We ran DFT-PBEsol on TaPd₂ (Immm) and found that its DOS within ~0.4 eV of EF is 0.583 states/eV per atom.

When Pb₄SnSeTe₄ (I4mm) is calculated with DFT-PBEsol (remark: doubtful: the gap is so narrow that the bands may be crossed or inverted), the calculated VBM–CBM gap is 0.1 eV.

When the (10-10) surface of AlGeO3 (P-31m) (16.8 Å film) is calculated with vdW-DF, the electron affinity is 3.5 eV.

We ran SevenNet-l3i5 (machine-learned potential) on Ta₃Nb₂Au (Cmmm) and found that its bulk elastic modulus is 188 GPa.

We ran DFT-r2SCAN on a H atom occupying an O lattice site (H_O) (site 1 of 4) in La₃ScO₆ (Cmc2₁) (1 out of 24) and found that its net μ_spin per cell is 1 μB and its largest atomic spin magnetic moment is 0.103 μB.

We ran SCAN+rVV10 on a (110) film of IrCoCuAl (about 8 Å thick) and found that its net magnetic moment μ is 0.4 μB/atom.

We ran DFT (LDA) on a neutral Al vacancy defect (Vac_Al) in ScAlGe (P4/nmm) (relative to the pure elements, supercell of 24 atoms) (remark: doubtful: it includes the strain energy of another functional's geometry) and found that its defect formation enthalpy ΔHf is 0.8 eV.

We ran optPBE-vdW on TiV₂Ta₃Ge₃ (Amm2) and found that its ΔHf is -0.3 eV/atom.

When the (100) surface of IrAlO₄ (Cmmm) (slab thickness = 9.3 Å) is calculated with DFT-HSE06, the DOS within ~0.2 eV of EF is 0.259 states/eV per atom.

We ran DFT-PBEsol on Au₃Ag₂In (P6̄m2) and found that its ΔHf is 0.0 eV/atom.

We ran DFT-r2SCAN on a Sn atom occupying a Zr lattice site (Sn_Zr) (site 4 of 4) in Zr₄VCN₄ (Cm) (1 out of 12) and found that its unit cell dimension a is 5.580 angstrom, its b is 3.221 angstrom, its lattice constant c is 13.06 angstrom, its average distance from the dopant site to its 6 nearest neighbors is 2.264 angstrom and its lattice volume change on a per-atom basis is 0.812 %.

We ran HSE06+D3(BJ) on an Al atom occupying a Sn lattice site (Al_Sn) in MoReSn₂S₈ (P6̄m2) (Al doping level: 12.5%) and found that its DOS within ~0.4 eV of EF is 0.128 states/eV per atom.

When Al₁₂CoNi₂ (C2/m) is calculated with DFT-PBEsol, the avg. distance from Co to its 8 NNs is 2.480 angstrom and the avg. distance from Ni to its 8 NNs is 2.476 angstrom.

We ran HSEsol on a 2D form of Ni₅SnSe₂ (I4/mmm) (layer count 2) and found that its DOS within ~0.2 eV of EF is 0.407 states/eV per atom.

When Sc₄Ni₂GaGe₄ (C2/m) is calculated with DFT-HSE06, the DOS within ~0.4 eV of EF is 0.296 states/eV per atom.

We ran DFT-r2SCAN on Au substituting for Pt (next to 4 Ge, 3 Pd and 3 Pt) in PdPt2NiGe2 (P3m1) (1 in 12) and found that its DOS within ~0.4 eV of EF is 0.330 states/eV per atom.

When a neutral Au vacancy defect (Vac_Au) in AuGeAs₂ (I4̄2d) (relative to the pure elements, supercell of 32 atoms) is calculated with TM (remark: doubtful: it includes the strain energy of another functional's geometry), the defect formation enthalpy ΔHf is 0.7 eV.

We ran DFT-PBEsol on Ir₂Cu₃ (R3̄m) and found that its volume per atom is 13 A^3/atom.

We ran r2SCAN+rVV10 on Cl substituting for Se (site 7 of 7) in a sheet of Sn4SSe7 (1 in 21) (remark: doubtful) and found that its E_vac − EF is 5.1 eV.

We ran r2SCAN+rVV10 on the (100) surface of CaCu₂GeS₄ (I4̄2m) (slab thickness = 5.8 Å) and found that its calculated lowest direct band-gap energy E_dir is 1.430 eV.

When the (11-20) surface of Ru3Ir2Ni (P3m1) (8.1 Å film) is calculated with r2SCAN+rVV10 (remark: doubtful: it includes the strain energy of another functional's geometry), the surface energy per unit area is 3.7 J m⁻².

When the (110) surface of hafnium germanate (HfGeO₄) (I4₁/amd) (slab thickness = 11.8 Å) is calculated with MACE-MPA-0 (machine-learned potential), the surface energy per unit area is 1.0 J m⁻².

We ran DFT-r2SCAN on a neutral H interstitial (Hᵢ) in CrIr₂Rh (Amm2) (32 atoms per supercell) and found that its maximum atomic displacement in the host lattice is 0.061 angstrom.

When the (100) surface of Sc5SiTe4 (I4/m) (9.1 Å film) is calculated with HSE12s, the calculated VBM–CBM gap is 0.0 eV.